Simulation summary

1. InGaZnO$_{4}$ in the amorphous state, Ga atom (bonded to 4 O; 3.35 Å from the defect) at an O vacancy (charge +2; the missing O was bonded to 2 In and 1 Zn; nearest metals In at 1.9 Å, In at 2.3 Å, Zn at 2.4 Å, Ga at 3.4 Å and Ga at 3.5 Å): r²SCAN (remark: such values missed their lab check; a learned potential made the glass; includes a lasting rearrangement of the glass) ⁷¹Ga quadrupolar coupling constant C_Q -18.0 MHz, quadrupolar asymmetry 0.81
2. amorphous In-Ga-Zn oxide (In:Ga:Zn = 1:3:2), Ga atom (bonded to 4 O; 3.98 Å from the defect) at an O vacancy holding one H (charge +1; as H on metal; the missing O was bonded to 1 Ga and 3 Zn; nearest metals Ga at 1.7 Å, Zn at 2.1 Å, Zn at 2.1 Å, Zn at 2.3 Å and Ga at 3.0 Å): HSE06 on r²SCAN geometries (remark: such values missed their lab check; a learned potential made the glass) ⁷¹Ga quadrupolar coupling constant C_Q 6.8 MHz
3. Ga$_{2}$O$_{3}$ in the amorphous state, Ga atom (neighbours O at 1.89, 1.91, 1.97 and 2.07 Å; H at 1.60 Å; nearest metal Ga at 2.93 Å; 1.6 Å from the defect) at an O vacancy holding two H (charge 0; as two H on metals; the missing O was bonded to 3 Ga; nearest metals Ga at 1.7 Å, Ga at 1.9 Å, Ga at 2.1 Å, Ga at 2.9 Å and Ga at 3.2 Å): r²SCAN (remark: such values missed their lab check; a learned potential made the glass) ⁷¹Ga quadrupolar coupling constant C_Q -19.2 MHz, quadrupolar asymmetry 0.49